We ran DFT (r2SCAN) on hexagonal epsilon-niobium mononitride and found that its Re(ε) at 633 nm is -19 and its imaginary part of the dielectric function at 633 nm is 19.